{"compound": "lone Ru adatom on Ru(0001) capped with one pseudomorphic Co monolayer", "method": "transition-state theory on r2SCAN+rVV10 with PBEsol's prefactor", "remark": "not checked against measurements; a lower site may have been missed; the adatom is metastable, as it's lower once it enters or rearranges the surface; it's partly embedded in the top layer; the program warned about an electronic state; functionals disagree on its spin; the added element's arrangement is assumed", "per-path rate constant for hopping in the lowest-barrier direction at 25 °C [s⁻¹]": 150000, "per-path rate constant for hopping in the lowest-barrier direction at 100 °C [s⁻¹]": 5e+06, "per-path rate constant for hopping in the lowest-barrier direction at 250 °C [s⁻¹]": 2.8e+08, "per-path rate constant for hopping in the lowest-barrier direction at 400 °C [s⁻¹]": 2.6e+09}
{"compound": "isolated Cu adatom on Cu(111) with 0.25 ML of In substituted into the surface layer", "method": "transition-state theory on RPBE with r2SCAN+rVV10's prefactor", "remark": "not checked against measurements; the added element's arrangement is assumed", "per-path rate constant for hopping in the lowest-barrier direction at 25 °C [s⁻¹]": 560000, "per-path rate constant for hopping in the lowest-barrier direction at 100 °C [s⁻¹]": 1.2e+07, "per-path rate constant for hopping in the lowest-barrier direction at 250 °C [s⁻¹]": 4.3e+08, "per-path rate constant for hopping in the lowest-barrier direction at 400 °C [s⁻¹]": 3.1e+09}